Simulation summary

non-crystalline InGaZnO4, In atom (bonded to 5 O and 1 H; to 6 O without the defect; 2.14 Å from the defect) at an O vacancy holding two H (charge +2; as one H on metal and a hydroxyl; the missing O was bonded to 2 In and 1 Ga; nearest metals Ga at 1.8 Å, In at 2.1 Å, In at 3.0 Å, Ga at 3.7 Å and Ga at 3.7 Å); r²SCAN (remark: such values missed their lab check, which had only other elements; a learned potential made the glass); QCC C_Q for In-115 -304 MHz; electric-field-gradient (EFG) asymmetry η 0.46
non-crystalline In–Ga–Zn oxide with [In]:[Ga]:[Zn] = 2:3:1, In atom (bonded to 5 O; 3.75 Å from the defect) at an O vacancy holding one H (charge -1; as H on metal; the missing O was bonded to 1 In and 2 Ga; nearest metals Ga at 2.0 Å, In at 2.1 Å, Ga at 2.2 Å, Ga at 2.6 Å and Ga at 3.4 Å); r²SCAN (remark: such values missed their lab check, which had only other elements; a learned potential made the glass; it may ionize in a larger cell; metals trap two of the electrons, and in HSE06 such forms are almost never as stable as charge +1); QCC C_Q for In-115 233 MHz; electric-field-gradient (EFG) asymmetry η 0.44